compound; functional; remark; result
ScB12/4H-SiC(000-1) metal-semiconductor junction; r2SCAN with HSE06 band edges; this method failed its lab check; "electron Schottky barrier 2.02 eV; hole Schottky barrier 1.12 eV"
amorphous Be0.5Hf0.5O0.91N0.39 on GaN; r2SCAN with hybrid band edges; a learned potential made the glass; valence band discontinuity (hole barrier) 0.094 eV
monolayer SnS on Ag(110); r2SCAN+rVV10; -; "work of separation without relaxation 0.884 J/m²; interfacial separation d_int 2.314 Å; work function Φ of the contact 4.175 eV; vacuum level (VL) shift due to the added sheet -0.278 eV"
amorphous Sc0.5Tb0.5O1.09N0.27 on InP; dielectric-dependent PBE0; "a learned potential made the glass; this method failed its lab check; 4f levels left out"; calculated band gap of the dielectric 4.072 eV